Computed values

| formula | space group | system | theory | remark | γ_surf [J/m^2] |
|---|---|---|---|---|---|
| Al4RhGe(110) surface | I4_1/amd | 6.3 Å film | r2SCAN | - | 1.32 |
| PdPt4Ti5(110) surface | P4/mmm | 3.9 Å film | r2SCAN | - | 2.12 |
| Bi2Ti(101) surface | I4/mcm | 4.5 Å film | optB86b-vdW | doubtful: it includes the strain energy of another functional's geometry | 0.84 |
| Mg2NiCu | Fm-3m | (110) surface, 8.7 Å film | LDA (VWN) | doubtful: it includes the strain energy of another functional's geometry | 1.26 |